{"formula": "TaSiC2", "sg": "P63mc, no. 186", "case": "at 6 GPa", "xc": "PBEsol", "calculated E_gap [eV]": 0.00}
{"formula": "Y5V2O12", "sg": "C2/m, no. 12", "xc": "PBE+U", "E_form [eV per atom]": -3.54}
{"formula": "HfMoC2", "sg": "R-3m", "xc": "LDA", "density of electronic states g(E) within roughly 0.2 eV on either side of the Fermi level [states/eV per atom]": 0.327, "Fermi velocity averaged over the Fermi surface [10⁵ m/s]": 4.966}
{"formula": "HfTi3O8", "sg": "Cm, no. 8", "case": "-1.2% biaxial strain in the (010) plane", "xc": "PBEsol", "harmonic average of the effective mass of holes over crystal directions [mₑ]": 3.056, "total energy per atom referenced to zero strain [meV per atom]": 4.152, "mean biaxial stress (tension positive) [GPa]": -4.234}
{"formula": "SnWO5", "sg": "Pmc21", "xc": "r2SCAN", "remark": "doubtful: it includes the strain energy of another functional's geometry", "E_form [eV per atom]": -1.90}
{"formula": "MoVS4", "sg": "P-6m2", "xc": "PBE+D3(BJ)", "total magnetic moment per atom [μB per atom]": 0.12}
{"formula": "Rb2BiNbO6", "sg": "Fm-3m", "xc": "r2SCAN", "E_form [eV per atom]": -1.98}
{"formula": "ZrTa5C6", "sg": "P-3m1, no. 164", "xc": "r2SCAN+SOC", "density of electronic states g(E) within roughly 0.4 eV on either side of the Fermi level [states/eV per atom]": 0.286}
{"formula": "MnZnS2", "sg": "Cm, no. 8", "case": "+1.5% biaxial strain in the (010) plane, other dimensions held", "xc": "PW91", "largest single-site spin moment (m_max) [μB]": 4.360}
{"formula": "InAlGa3Sb5", "sg": "Pm", "case": "+1% uniaxial strain along [001]", "xc": "CHGNet 0.3.0 (machine-learned potential)", "cell volume per atom [Å³ per atom]": 31.2}
{"formula": "Hf3N2", "sg": "R3m, no. 160", "case": "+1.6% biaxial strain in the (10-10) plane, other dimensions held", "xc": "PBEsol", "density of electronic states g(E) within roughly 0.2 eV on either side of the Fermi level [states/eV per atom]": 0.582, "total energy per atom referenced to zero strain [meV per atom]": 11.34, "mean biaxial stress (tension positive) [GPa]": 7.979}
{"formula": "TaNbMo4P6", "sg": "Cm, no. 8", "case": "-1.5% biaxial strain in the (100) plane", "xc": "r2SCAN", "calculated E_gap [eV]": 0.00}
{"formula": "MoAg6", "sg": "Fm-3m", "case": "-0.5% uniaxial strain along [111]", "xc": "PBEsol", "calculated E_gap [eV]": 0.00}
{"formula": "YHF2", "sg": "P4/mmm, no. 123", "xc": "SevenNet-l3i5 (machine-learned potential)", "cell volume per atom [Å³ per atom]": 20.6}
{"formula": "LaFePtSi2", "sg": "I-4m2, no. 119", "xc": "RPBE", "density of electronic states g(E) within roughly 0.2 eV on either side of the Fermi level [states/eV per atom]": 0.605}
{"formula": "SnGe4Si", "sg": "C2, no. 5", "case": "+5.4% shear strain between [100] and [010]", "xc": "PBEsol", "total energy per atom referenced to zero strain [meV per atom]": 12.48, "σ_shear [GPa]": 3.412}
{"formula": "Zr2Ni2GeSi3", "sg": "Pm, no. 6", "xc": "PBEsol", "mass density [g/cc]": 6.314, "mean nearest-neighbour (NN) spacing [Å]": 2.443, "lattice constant a [Å]": 6.019, "b [Å]": 2.934, "lattice constant c [Å]": 6.801, "angle between the a and c axes of the conventional cell [°]": 90.31}
{"formula": "ZnPbSe2", "sg": "R-3m, no. 166", "xc": "PBEsol", "mass density [g/cc]": 7.778, "mean nearest-neighbour (NN) spacing [Å]": 2.768, "lattice constant a [Å]": 3.988, "lattice constant c [Å]": 20.02, "average distance from the Zn site to its 6 nearest neighbors [Å]": 2.683}
{"formula": "Mg3Zn2Cd3S8", "sg": "Pm, no. 6", "xc": "PBEsol", "average electron effective mass [mₑ]": 0.18}
{"formula": "HfNbSi4", "sg": "Amm2, no. 38", "xc": "PBEsol", "calculated E_gap [eV]": 0.00}
{"formula": "Co2PtNiSi4", "sg": "Pm, no. 6", "case": "-1% biaxial strain in the (010) plane", "xc": "PBEsol", "density of electronic states g(E) within roughly 0.2 eV on either side of the Fermi level [states/eV per atom]": 0.257, "total energy per atom referenced to zero strain [meV per atom]": 1.402, "mean biaxial stress (tension positive) [GPa]": -2.082}
{"formula": "Co2NF", "sg": "R3m, no. 160", "xc": "PBEsol", "total magnetic moment per atom [μB per atom]": 0.47}
{"formula": "AgBr", "case": "sheet", "xc": "vdW-DF", "conduction band minimum below the vacuum level [eV]": 4.47}
{"formula": "YGa2AlO6", "sg": "R3, no. 146", "xc": "PBE", "harmonic average of the effective mass of holes over crystal directions [mₑ]": 2.450}